First-principles data

According to PBEsol on HSE06 geometries, vanadium (V, which isn't a vacancy) on In's site in bixbyite In2O3 (Ia-3) (charge 0, spin 1, on the In site with 6 O at a mean 2.19 Å, about C2 symmetry, nucleus: In with 6 O at 2.12 to 2.25 Å, 3.35 Å from the atom with the most spin, mean of 2 alike) has a quadrupole coupling eQVzz/h of ¹¹⁵In of -100 MHz and a net spin on the atom (in its Voronoi cell) of 0.008 electrons.